First-principles data

Within optB88-vdW, MgCd₄S₄Te [#160] ([0001] axis strained uniaxially by +1.2%) is found to have a computed band gap of 0.00 eV.